First-principles data

Formula; Space group; Theory; γ_surf [J/m2]
HfTa2Hg (001); P4/nmm; r²SCAN; 0.78